Calculated properties

Calculations on gaseous N2 (name: nitrogen) with r2SCAN-D4//ωB97X-D3(BJ) (remark: this method's mean absolute error is over its lab check's limit) yield a vertical ionisation energy (VIE) of 15.58 eV.

Calculations on gaseous MoMe6 (name: hexamethylmolybdenum) with r2SCAN-D4//ωB97X-D3(BJ) (remark: not checked against measurements) yield a vertical ionisation energy (VIE) of 8.27 eV, an adiabatic ionization potential (cation consists of loosely bound fragments) of 5.47 eV, a VEA of 0.92 eV, an adiabatic electron affinity (AEA) of 1.73 eV and an anion VDE of 2.00 eV.